DFT results

## Y2PtAs2 (Ibam, no. 72)
r²SCAN results
bulk modulus: 95 GPa

## W5Si (P4/mmm, no. 123)
r²SCAN results
bulk modulus: 299 GPa

## BaMgAsF (P63mc, no. 186)
r2SCAN+rVV10 results
bulk modulus: 52 GPa

## Ni4Sb3Te2 (P63/mmc, no. 194)
r²SCAN results
bulk modulus: 49 GPa